Computed values

praseodymium rhodium telluride PrRhTe (space group No. 216)
functional: r2SCAN+rVV10
volumetric mass density: 8.36 g/cm3
signed distance to the hull of all other phases (positive above): -7 meV/atom

zirconium germanide ZrGe₂ (space group No. 63), (130) surface plane
functional: r2SCAN meta-GGA
surface energy: 1.29 J m-2